DFT results

DD-PBE0 on HSE06 geometries predicts that a germanium–vacancy defect pair (GeGa–VGa) in beta-gallium(III) oxide (charge 0, spin 1, on the Ga site with 4 O at a mean 1.84 Å and the Ga site with 4 O at a mean 1.84 Å, about C2h symmetry, nucleus: Ga with 6 O at 1.92 to 2.11 Å, 3.47 Å from the atom with the most spin, mean of 2 alike) has a ⁶⁹Ga quadrupole coupling constant of 13.0 MHz and a Voronoi spin population of the atom of -0.001 electrons.
PBEsol on HSE06 geometries predicts that a substitutional lithium impurity at the gallium site (LiGa) in wurtzite gallium nitride (space group P63mc, hexagonal) (charge +1, spin 3/2, about Cs symmetry, nucleus: Ga with 4 N at 1.93 to 1.96 Å, 1.96 Å from the atom with the most spin, mean of 2 alike) (remark: a lower, rearranged state exists; the ground state is unsure) has a ⁶⁹Ga quadrupole coupling constant of 8.38 MHz and a Voronoi spin population of the atom of 0.001 electrons.
PBEsol on HSE06 geometries predicts that an oxygen interstitial (O_{i}) in IGZO (space group P2/m, monoclinic) (Ga and Zn ordered in rows, charge +1, spin 1/2, about Cs symmetry, nucleus: Ga with 5 O at 1.87 to 2.04 Å, 2.04 Å from the atom with the most spin) (remark: the state is in doubt) has a ⁶⁹Ga quadrupole coupling constant of 3.69 MHz and a Voronoi spin population of the atom of -0.001 electrons.